First-principles data

r2SCAN gives a neutral Ca-on-Ga antisite defect (site 2 of 3) in Ca2Pt3InGa4 [No. 115] (30-atom supercell) an electronic density of states near the Fermi level (within about 0.4 eV) of 0.417 states/eV per atom.